{"compound": "hexagonal Pt3Zr5 (0001)", "space_group": "P63/mcm", "system": "top layer 2 Zr, then Zr3Pt3", "method": "r²SCAN", "electron work function [eV]": 3.1}
{"compound": "C15 HoIr2 (311)", "system": "top layer half a plane of Ir, then Ho", "method": "r²SCAN", "electron work function [eV]": 4.0}
{"compound": "Ca12Zn5In", "space_group": "Immm", "system": "(011) surface, ending in Ca over Zn", "method": "r²SCAN", "electron work function [eV]": 2.7}
{"compound": "Ti9O2N4", "space_group": "P-3c1", "system": "(11-23) surface, ending in half a plane of O2N4 over 9 Ti", "method": "r²SCAN", "electron work function [eV]": 3.9}
{"compound": "orthorhombic CGaTi3 (021)", "space_group": "Cmcm", "system": "top layer half a plane of Ti, then Ti", "method": "r²SCAN", "electron work function [eV]": 3.6}
{"compound": "Bi2NiGaO6", "space_group": "R3", "system": "(0001) surface, ending in Ga over 3 O", "method": "r²SCAN", "electron work function [eV]": 4.8}
{"compound": "trigonal Ge4Ir (0001)", "space_group": "P3121", "system": "top layer Ge, then Ir", "method": "r²SCAN", "electron work function [eV]": 4.6}
{"compound": "orthorhombic C5Nb4Ta (011)", "space_group": "Immm", "system": "top layer half a plane of C, then Nb, C, Nb, C and Ta", "method": "r²SCAN", "electron work function [eV]": 4.1}
{"compound": "cubic Cu7Mn (110)", "space_group": "Fm-3m", "system": "top layer 4 Cu, then MnCu3", "method": "r²SCAN", "electron work function [eV]": 4.5}
{"compound": "monoclinic NTi4Zr (20-1)", "space_group": "C2/c", "system": "top layer ZrTi4, then N", "method": "r²SCAN", "electron work function [eV]": 4.2}
{"compound": "monoclinic Al3InSr2 (001)", "space_group": "Cm", "system": "top layer Sr, then Al", "method": "r²SCAN", "electron work function [eV]": 2.7}
{"compound": "orthorhombic Sc9Te2 (010)", "space_group": "Cmc21", "system": "top layer 2 Te, then Sc (out of 3 Sc) and Sc", "method": "r²SCAN", "electron work function [eV]": 3.5}
{"compound": "YPtSn", "space_group": "P-62m", "system": "(0001) surface, ending in Y3Pt over Pt2Sn3", "method": "r²SCAN", "electron work function [eV]": 3.1}
{"compound": "tetragonal CuLa2Pt4Si3 (100)", "space_group": "P-4m2", "system": "top layer LaPt2Si2, then LaPt2CuSi", "method": "r²SCAN", "electron work function [eV]": 4.1}
{"compound": "hexagonal Ho5Sb3 (10-11)", "space_group": "P63/mcm", "system": "top layer Sb, then Ho", "method": "r2SCAN+rVV10", "electron work function [eV]": 3.4}
{"compound": "tetragonal As2ScTi2Zr (101)", "space_group": "I4mm", "system": "top layer Sc, then Ti", "method": "r²SCAN", "electron work function [eV]": 3.7}
{"compound": "tetragonal Pt2Si2Tm (101)", "space_group": "I4/mmm", "system": "top layer half a plane of Tm, then Pt", "method": "r²SCAN", "electron work function [eV]": 3.6}
{"compound": "tetragonal Al8Ge (100)", "space_group": "I4/mmm", "system": "top layer Al2Ge, then 3 Al", "method": "r²SCAN", "electron work function [eV]": 4.2}
{"compound": "monoclinic BiIn3Te (100)", "space_group": "P21/m", "system": "top layer In, then Bi", "method": "r2SCAN+rVV10", "electron work function [eV]": 4.1}
{"compound": "triclinic CLa2P (010)", "space_group": "P1", "system": "top layer 2 La, then CP", "method": "r²SCAN", "electron work function [eV]": 2.4}
{"compound": "hexagonal IrSc6Te2 (0001)", "space_group": "P-62m", "system": "top layer Sc3Te2, then Sc3Ir", "method": "r²SCAN", "electron work function [eV]": 3.3}
{"compound": "tetragonal AlCo2Ga (111)", "space_group": "P4/mmm", "system": "top layer AlCo2Ga, then AlCo2Ga", "method": "r²SCAN", "electron work function [eV]": 4.7}
{"compound": "Ta2GaC MAX phase", "space_group": "P63/mmc", "system": "(0001) surface, ending in Ga over Ta", "method": "r²SCAN", "electron work function [eV]": 4.5}
{"compound": "monoclinic Bi2La5O12 (100)", "space_group": "C2/m", "system": "top layer LaBi2O4, then 2 O", "method": "r²SCAN", "electron work function [eV]": 4.4}